compound; space group; case; theory; calculated band gap [eV]; measured
In2ZnCaN2; Imma; -; AM05; 0.00; -
CdZnLi8N4; P2/m; -; DD-r2SCANH; 2.01; -
GaPd2Sc(10-10) slab; P6_3/mmc; film thickness 11.1 Å; mBEEF; 0.00; -
Pd2Y3; P4/mbm; -; HISS; 0.00; -
Cu2Sr3O5(010) slab; Immm; film thickness 7.8 Å; HSE06; 0.64; -
MoV3(010) slab; Cmcm; film thickness 16.8 Å; PBEsol; 0.00; -
In6Y; P4/nbm; -; HSE06; 0.00; -
Sc2GaAlO6; R-3; -; r²SCAN; 5.17; -
arsenopyrite-type FeAsSe; -; -; SOGGA11-X; 2.52; band gap 0.6 eV (arsenopyrite type, ceramic, thermal gap, from data at 600-900 K, resistivity versus temperature)
ZnAu2Hf(110) slab; Fm-3m; film thickness 9.2 Å; r2SCAN+SOC; 0.00; -
ZnMgSr2(11-20) slab; R3m; film thickness 7.1 Å; HSE06; 0.00; -
BaY2O2; I4/mmm; -; PBEsol; 0.00; -
SrMg2Ag4; -; (100) film, about 11 Å thick (on the ordered crystal's own axes), with Au for the outermost Ag; HSE06; 0.00; -
Cs2SnCl2At2; I4/mmm; (100) surface, 5.6 Å film; HSE06; 3.23; -
Sn2InAu4(010) slab; Pbam; film thickness 5.2 Å; PBEsol; 0.00; -
SnY5S4(110) slab; I4/m; film thickness 12.5 Å; HSE12s; 0.00; -